Calculated properties

Formula; System; Theory; Remark; Result
Y on Ta's site in amorphous Ru50Ta50; mean over sites; PBEsol on r2SCAN geometries; "not checked against measurements; a learned potential made the glass; only 2 sites gave a value"; substitution energy (against bulk Y and bulk Ta) 0.74 eV
Si-terminated TaSi2(10-12) with one Ta atom replaced by Si at a depth of 0.8 Å; silicon relaxes away from the ideal site; r2SCAN+rVV10 on rescaled rev-vdW-DF2 geometries; the same calculation in rev-vdW-DF2 missed its lab check on pure metals; "substitution energy (Si taken from solid Si, Ta returned to solid Ta) 2.72 eV; segregation energy (from the like site 4.2 Å deep, negative if this site is favored) -1.66 eV"
one aluminum atom incorporated on the cobalt sublattice of CoSi2 at 3.8 Å below the Co/Si-terminated (110) face; -; rev-vdW-DF2; this method missed its lab check on pure metals; substitution energy (Al taken from solid Al, Co returned to ferromagnetic solid Co) 2.36 eV
Al-substituted Mo(100) (one host atom replaced in the top layer); -; BEEF-vdW on rescaled rev-vdW-DF2 geometries; the same calculation in rev-vdW-DF2 missed its lab check on pure metals; "substitution energy (Al taken from solid Al, Mo returned to solid Mo) -1.51 eV; segregation energy (from the like site 4.6 Å deep, negative if this site is favored) -1.36 eV"
Ru/Si-terminated CsCl-type RuSi(110) with one Ru atom replaced by O at a depth of 0.2 Å; oxygen relaxes away from the ideal site; r2SCAN+rVV10 on rescaled rev-vdW-DF2 geometries; the same calculation in rev-vdW-DF2 missed its lab check on pure metals; "substitution energy (O taken from gaseous H2O minus H2, Ru returned to solid Ru) 1.09 eV; segregation energy (from the like site 4.2 Å deep, negative if this site is favored) -2.87 eV"
Ge-substituted Ru(10-11) (one host atom replaced in the top layer); -; r2SCAN+rVV10 on rescaled rev-vdW-DF2 geometries; the same calculation in rev-vdW-DF2 missed its lab check on pure metals; "substitution energy (Ge taken from solid Ge, Ru returned to solid Ru) -1.83 eV; segregation energy (from the like site 4.4 Å deep, negative if this site is favored) -2.02 eV"
W in place of one Ti atom 0.2 Å below the TiN(100) surface; -; BEEF-vdW on rescaled rev-vdW-DF2 geometries; the same calculation in rev-vdW-DF2 missed its lab check on pure metals; "substitution energy (W taken from solid W, Ti returned to solid Ti) 3.33 eV; segregation energy (from the like site 4.2 Å deep, negative if this site is favored) -0.24 eV"
one substitutional tungsten atom on the molybdenum sublattice 4.6 Å beneath the Mo/Si-terminated (110) facet of tetragonal-phase MoSi2; -; RPBE on rescaled rev-vdW-DF2 geometries; the same calculation in rev-vdW-DF2 missed its lab check on pure metals; substitution energy (W taken from solid W, Mo returned to solid Mo) 0.45 eV
Rh on Ti's site in amorphous TiSi; mean over sites; DFT-r2SCAN; "not checked against measurements; a learned potential made the glass"; substitution energy (against bulk Rh and bulk Ti) -0.10 eV
substitutional Br (Si site, 1.4 Å deep) in Si-terminated RhSi(011) (MnP prototype); c > a > b cell setting; rev-vdW-DF2; "this method missed its lab check on pure metals; metastable, as the impurity lies over 1 eV lower away from the site"; substitution energy (Br taken from gaseous HBr minus ½ H2, Si returned to solid Si) 2.90 eV
O substituting for one Al atom in the top layer of Al/Ru-terminated RuAl(110); oxygen relaxes away from the ideal site; RPBE on rescaled rev-vdW-DF2 geometries; "the same calculation in rev-vdW-DF2 missed its lab check on pure metals; metastable, as the impurity lies lower away from the site"; "substitution energy (O taken from gaseous H2O minus H2, Al returned to solid Al) 2.66 eV; segregation energy (from the like site 4.2 Å deep, negative if this site is favored) -2.32 eV"
Br in place of one Al atom 2.1 Å below the Al/Ni-terminated NiAl(110) surface; -; rev-vdW-DF2; this method missed its lab check on pure metals; "substitution energy (Br taken from gaseous HBr minus ½ H2, Al returned to solid Al) 4.05 eV; segregation energy (from the like site 4.2 Å deep, negative if this site is favored) -0.11 eV"